Computed values

* La4TeS3O4 (space group Cm): PBE formation energy per atom -2.59 eV atom⁻¹
* GeSb2Se2Te2 (space group R-3m): r²SCAN formation energy per atom 0.00 eV atom⁻¹
* Li2Sr2CTe (space group Pmn21): LDA (remark: doubtful: it includes the strain energy of another functional's geometry) formation energy per atom -0.36 eV atom⁻¹
* ordered ZnS0.8Se0.2 (space group R3m): PET-MAD-S 1.6 (machine-learned potential) formation energy per atom -0.99 eV atom⁻¹
* CoNiCu2 (space group I-4m2): PBEsol formation energy per atom 0.12 eV atom⁻¹
* rutile SnO2: WC (remark: doubtful: it includes the strain energy of another functional's geometry) formation energy per atom -1.75 eV atom⁻¹ [experiment: formation enthalpy -138.8 kcal/mol (rutile)]
* Ga3Al3As2PSb3 (space group P31m): PBE+D3(BJ) formation energy per atom -0.22 eV atom⁻¹
* Mg2CdAg3 (space group P-3m1): PBE formation energy per atom -0.20 eV atom⁻¹
* Ni3Sn3Bi (space group Cm): PBEsol formation energy per atom -0.21 eV atom⁻¹
* CsI3 (space group Pnma): LDA (remark: doubtful: it includes the strain energy of another functional's geometry) formation energy per atom -1.22 eV atom⁻¹ [experiment: formation enthalpy -361 kJ/mol (orthorhombic)]
* CoNi2Cu3 (space group Pmmm): PBEsol (remark: doubtful: it includes the strain energy of another functional's geometry) formation energy per atom 0.05 eV atom⁻¹
* Pb2Si2GeC3 (space group Fmm2): PBE (remark: doubtful: it includes the strain energy of another functional's geometry) formation energy per atom 0.75 eV atom⁻¹
* orthorhombic WTe2: PET-MAD-S 1.6 (machine-learned potential) (remark: doubtful: it includes the strain energy of another functional's geometry) formation energy per atom -0.09 eV atom⁻¹ [experiment: formation enthalpy -38 kJ/mol (single crystal, 298.15 K, fluorine combustion calorimetry)]
* Mg3Al3Cd (space group Cm): PET-OMat-S (machine-learned potential) formation energy per atom 0.02 eV atom⁻¹
* TiSnS2Se2 (space group Cm), sheet, 1 layer: LDA (remark: doubtful: it includes the strain energy of another functional's geometry) formation energy per atom -0.75 eV atom⁻¹
* 1T-HfS2 (space group P-3m1), isolated sheet, 1 layer: rev-vdW-DF2 formation energy per atom -1.71 eV atom⁻¹